At the rev-vdW-DF2 level, Cs2Se (dicesium selenide) (P63/mmc) shows a net moment of 0.00 μB/atom. According to DFT (r2SCAN), LiNbO3-type gallium iron oxide (R3c) has an energy of formation of -1.85 eV/atom.